Calculated properties

We ran r2SCAN on a (100)-oriented NiRh2Mg surface [I-4m2, tetragonal] (5.6 Å film) and found that its average nearest-neighbour interatomic distance is 2.569 Å, its slab thickness d between the centres of the outermost atoms is 4.128 Å and its shortest interatomic distance is 2.500 Å.